Computed values

[PBEsol] FeCoF2Cl2 in Cmmm (remark: without LO-TO splitting): highest optical phonon frequency at Γ = 405 1/cm